crystal & case & functional & remark & reactive chemisorption energy, gas-phase reference (negative = exothermic) [eV] \\
\hline
hexafluoroacetylacetone (enol) adsorbed on amorphous SiO2 with 4.1 Si-CH3 per nm² & coverage 0.69 per nm², reacted: C6H5O2F6 (with CH3 from the surface, on Si) & ωB97M-V//r²SCAN+rVV10 & not checked against measurements; one small patch, and a learned potential made the glass; other products may be lower & -1.80 \\
SiH(NMe2)3 adsorbed on bare Si(100), with buckled dimers (p(2×2)) & coverage 0.85 per nm², reacted: split into SiC4H13N2 (on Si) and C2H6N (on Si), 1 Si-N bond opened & RPBE-D3//r²SCAN+rVV10 & the same calculation in r2SCAN+rVV10 missed its lab check; other products may be lower & -2.67 \\